First-principles data

formula & symmetry & case & functional & remark & result \\
\hline
BaIr$_{2}$P$_{2}$ & I4/mmm, tetragonal & As$_{P}$, x_As = 10% & GGA-PBE & - & electronic DOS in a window of about ±0.4 eV centered on the Fermi energy 0.455 states/eV per atom \\
Ti$_{4}$NiAl$_{11}$ & P4mm, tetragonal & V$_{Al}^{0}$ (site 7 of 7), supercell size: 32 atoms & GGA-PBE & - & electronic DOS in a window of about ±0.4 eV centered on the Fermi energy 0.598 states/eV per atom; spin polarization around the Fermi energy -0.38 %; maximum local spin moment 0.158 μ_B \\
Pt$_{2}$Pd$_{2}$GeSi & Pmmm, orthorhombic & V$_{Pt}^{0}$, supercell size: 24 atoms & r2SCAN+rVV10 & - & electronic DOS in a window of about ±0.4 eV centered on the Fermi energy 0.326 states/eV per atom \\
NbWSe$_{2}$Te$_{2}$ & P3m1, trigonal & As$_{Se}$ (next to 3 Nb), 1 of 8 replaced & rev-vdW-DF2 & - & electronic DOS in a window of about ±0.4 eV centered on the Fermi energy 0.478 states/eV per atom \\
RhCuAl$_{4}$ & I422, tetragonal & - & LDA & - & electronic DOS in a window of about ±0.4 eV centered on the Fermi energy 0.425 states/eV per atom \\
ZrCo2 & Fd-3m & - & RPBE & - & electronic DOS in a window of about ±0.4 eV centered on the Fermi energy 1.244 states/eV per atom \\
WCrTe$_{4}$ & P$\bar{6}$m2, hexagonal & Te$_{i}^{0}$, supercell size: 24 atoms & rev-vdW-DF2 & - & electronic DOS in a window of about ±0.4 eV centered on the Fermi energy 0.322 states/eV per atom; spin polarization around the Fermi energy 14.50 %; cell spin magnetic moment 1.985 μ_B; maximum local spin moment 2.123 μ_B \\
VFeCoGe & F$\bar{4}$3m, cubic & - & GGA-PBE & - & electronic DOS in a window of about ±0.4 eV centered on the Fermi energy 0.712 states/eV per atom; maximum local spin moment 1.135 μ_B \\
Fe2PdPt5 & Fmmm & - & GGA-PBE & - & electronic DOS in a window of about ±0.4 eV centered on the Fermi energy 1.012 states/eV per atom; spin polarization around the Fermi energy -13.42 %; maximum local spin moment 3.116 μ_B; mixing energy relative to FePd$_{3}$ and FePt$_{3}$ in the Pmmm structure -22.77 meV atom⁻¹ \\
AgO & P4$_{2}$/mmc, tetragonal & B$_{O}$, 12.5% B-doped, under -0.8% (001) epitaxial strain & PBE+D3(BJ) & doubtful: the average over energy may be far from the value at the Fermi level itself, and can even change the other way & electronic DOS in a window of about ±0.4 eV centered on the Fermi energy 0.420 states/eV per atom \\
PtInAl & I-4m2 & neutral In vacancy, under +3.6% of biaxial strain in the (001) plane, 24-atom cell & GGA-PBEsol & - & electronic DOS in a window of about ±0.4 eV centered on the Fermi energy 0.418 states/eV per atom \\
AgCuAl & Imm2 & neutral Al vacancy, 27-atom cell & GGA-PBEsol & - & electronic DOS in a window of about ±0.4 eV centered on the Fermi energy 0.267 states/eV per atom \\
GeSi$_{3}$C$_{3}$Sn & P3m1, trigonal & - & LDA & - & electronic DOS in a window of about ±0.4 eV centered on the Fermi energy 0.172 states/eV per atom \\
Ta2NbSi6 & C222 & V substituting for Nb, 1 in 4 & GGA-PBE & - & electronic DOS in a window of about ±0.4 eV centered on the Fermi energy 0.327 states/eV per atom \\
WVS4 & - & 2D slab & PW91 & - & electronic DOS in a window of about ±0.4 eV centered on the Fermi energy 0.473 states/eV per atom \\
PtNi$_{3}$Al$_{4}$ & C2/m, monoclinic & Zn$_{Pt}$, 1 of 4 replaced & GGA-PBE & - & electronic DOS in a window of about ±0.4 eV centered on the Fermi energy 0.355 states/eV per atom \\
LiBi & P4/mmm, tetragonal & Zn$_{Li}$, x_Zn = 12.5% & rev-vdW-DF2 & doubtful: differences from other cells or methods may come from unequal k-meshes, smearings or other settings & electronic DOS in a window of about ±0.4 eV centered on the Fermi energy 0.360 states/eV per atom \\
pyrolusite (MnO$_{2}$) & - & V$_{O}^{0}$, supercell size: 24 atoms & GGA-PBEsol & - & electronic DOS in a window of about ±0.4 eV centered on the Fermi energy 0.329 states/eV per atom; spin polarization around the Fermi energy -4.29 %; cell spin magnetic moment 0.172 μ_B; maximum local spin moment 2.987 μ_B \\
ordered Cd$_{0.5}$Hg$_{0.5}$Te & P4/mmm, tetragonal & - & GGA-PBEsol & - & electronic DOS in a window of about ±0.4 eV centered on the Fermi energy 0.420 states/eV per atom \\
cubic V$_{3}$Si & - & - & r2SCAN+rVV10 & - & electronic DOS in a window of about ±0.4 eV centered on the Fermi energy 1.187 states/eV per atom \\
Ti$_{2}$WAl$_{9}$ & P4/mmm, tetragonal & Sc$_{Ti}$, 1 of 4 replaced & GGA-PBEsol & - & electronic DOS in a window of about ±0.4 eV centered on the Fermi energy 0.569 states/eV per atom \\
Ni$_{3}$Al$_{5}$ & P4/mmm, tetragonal & - & optB88-vdW & - & electronic DOS in a window of about ±0.4 eV centered on the Fermi energy 0.321 states/eV per atom \\
CSi$_{5}$ & P$\bar{6}$m2, hexagonal & B$_{Si}$ (site 1 of 5), x_B = 10% & LDA & - & electronic DOS in a window of about ±0.4 eV centered on the Fermi energy 0.161 states/eV per atom \\
NbP & P6$_{3}$/mmc, hexagonal & - & RPBE & - & electronic DOS in a window of about ±0.4 eV centered on the Fermi energy 0.444 states/eV per atom \\
ordered Zr$_{0.5}$Ti$_{0.5}$C & R$\bar{3}$m, rhombohedral & - & GGA-PBEsol & - & electronic DOS in a window of about ±0.4 eV centered on the Fermi energy 0.169 states/eV per atom \\
CdSnSb2 & R3m & In substituting for Sn, 1 in 7 & r²SCAN & - & electronic DOS in a window of about ±0.4 eV centered on the Fermi energy 0.212 states/eV per atom \\
Fe$_{6}$Co$_{6}$PtNi & P4mm, tetragonal & Ru$_{Co}$ (site 4 of 6), x_Ru = 16.7% & GGA-PBE & - & electronic DOS in a window of about ±0.4 eV centered on the Fermi energy 0.948 states/eV per atom; spin polarization around the Fermi energy -44.38 %; cell spin magnetic moment 25.81 μ_B; maximum local spin moment 2.795 μ_B \\
ordered MoGe$_{0.5}$Si$_{1.5}$ & Amm2, orthorhombic & In$_{Si}$ (next to 3 Ge, 5 Mo and 2 Si), x_In = 5.56% & GGA-PBEsol & - & electronic DOS in a window of about ±0.4 eV centered on the Fermi energy 0.181 states/eV per atom \\
WNb$_{2}$MoO$_{10}$ & P$\bar{4}$m2, tetragonal & - & GGA-PBEsol & - & electronic DOS in a window of about ±0.4 eV centered on the Fermi energy 0.291 states/eV per atom \\
SnSiGe$_{2}$S$_{4}$Se$_{4}$ & Pm, monoclinic & Sn$_{S}^{0}$ (next to 2 Ge and 1 Si), supercell size: 24 atoms & r2SCAN+rVV10 & - & electronic DOS in a window of about ±0.4 eV centered on the Fermi energy 0.209 states/eV per atom \\
TiGeSi & Fdd2, orthorhombic & Zr$_{Ti}$, x_Zr = 8.33% & GGA-PBEsol & - & electronic DOS in a window of about ±0.4 eV centered on the Fermi energy 0.357 states/eV per atom \\
Ta$_{5}$Ge$_{3}$ & Fmmm, orthorhombic & V$_{Ge}^{0}$ (9-fold site), supercell size: 32 atoms & GGA-PBE & doubtful: the average over energy may be far from the value at the Fermi level itself, and can even change the other way & electronic DOS in a window of about ±0.4 eV centered on the Fermi energy 0.367 states/eV per atom \\